Calculated properties

[DFT-PBE] Ge5 Sn1 (C2/m), ε_biax = +1% in the (001) plane, all other strains zero: E(ε) − E(0) = 1.850 meV per atom, mean in-plane stress σ_∥ (positive = tensile) = 1.240 GPa
[DFT-PBE] Pb6 S5 Se1 (C2/m), +0.75% biaxial strain parallel to (010): E(ε) − E(0) = 0.887 meV per atom, mean in-plane stress σ_∥ (positive = tensile) = 0.712 GPa
[r2SCAN+D3(BJ)] β-GeBr₄, +1.5% biaxial strain parallel to (001): E(ε) − E(0) = 0.530 meV per atom, mean in-plane stress σ_∥ (positive = tensile) = 0.206 GPa
[DFT-PBEsol] Pb1 Se1 Sn1 Te1 (R3m), -3.6% biaxial strain parallel to (0001): E(ε) − E(0) = 17.83 meV per atom, mean in-plane stress σ_∥ (positive = tensile) = -2.679 GPa
[PET-OMat-S (machine-learned potential)] GeSc2Te4, sheet, +1.6% uniaxial strain along a shortest lattice vector: E(ε) − E(0) = 1.317 meV per atom, uniaxial stress (tension positive) = 1.208 N/m
[SevenNet-0 (machine-learned potential)] rhombohedral NaNbO₃ (R3c), uniaxial strain ∥ [0001]: +0.75%: E(ε) − E(0) = 0.301 meV per atom, uniaxial stress (tension positive) = 1.031 GPa
[PET-OMat-S (machine-learned potential)] Hf1 O8 Ti2 V1 (Cmm2), +1% biaxial strain parallel to (100): E(ε) − E(0) = 3.481 meV per atom, mean in-plane stress σ_∥ (positive = tensile) = 4.793 GPa
[r2SCAN+D3(BJ)] Mo3 S6 Se2 W1 (Cm), +4.5% biaxial strain parallel to (100): E(ε) − E(0) = 58.85 meV per atom, mean in-plane stress σ_∥ (positive = tensile) = 10.69 GPa
[MACE-MPA-0 (machine-learned potential)] Bi1 In1 Sn1 Te4, 2D sheet, biaxially strained in plane by -0.75%: E(ε) − E(0) = 0.714 meV per atom, average in-plane stress σ_2D (+ tensile, − compressive) = -0.648 N/m
[DFT-PBE] CsCl-type RbBr (Pm-3m), uniaxial [110] strain of +2.25%, laterally clamped: E(ε) − E(0) = 1.251 meV per atom, uniaxial stress (tension positive) = 0.466 GPa
[SevenNet-0 (machine-learned potential)] MoFeNi2P2 (Amm2), +2% biaxial strain in the (001) plane, other dimensions held: E(ε) − E(0) = 11.32 meV per atom, mean in-plane stress σ_∥ (positive = tensile) = 7.206 GPa
[GFN1-xTB (tight binding)] C (Fmmm), +4.5% shear deformation between [010] and [001]: E(ε) − E(0) = -0.035 meV per atom, shear component of the stress tensor = -0.024 GPa
[DFT-r2SCAN] Cs2LiSbI6 (Fm-3m), -0.75% biaxial strain in the (001) plane: E(ε) − E(0) = 0.421 meV per atom, mean in-plane stress σ_∥ (positive = tensile) = -0.213 GPa
[PET-OMat-S (machine-learned potential)] Co6 Ta1 Ti1 (P4/mmm), uniaxial strain ∥ [100]: +2%: E(ε) − E(0) = 2.360 meV per atom, uniaxial stress (tension positive) = 3.232 GPa
[DFT-PBE] GeSb2Te4, sheet, +2% uniaxial strain along a shortest lattice vector: E(ε) − E(0) = 2.298 meV per atom, uniaxial stress (tension positive) = 1.639 N/m
[revPBE] alpha-GeTe (R3m), -1.5% biaxial strain parallel to (0001): E(ε) − E(0) = 4.653 meV per atom, mean in-plane stress σ_∥ (positive = tensile) = -1.235 GPa